Computed values

r2SCAN+rVV10 predicts that NpSe$_4$Br$_6$ [P$\bar{1}$, no. 2] has a fully spin-polarised energy range at the top of the valence band of 0.46 eV and a spin splitting between the conduction band edges of 0.02 eV.